First-principles data

formula  space group  theory  total magnetic moment per atom [μ_B/atom]
Bi4Po3  R-3m  optB86b-vdW  0.00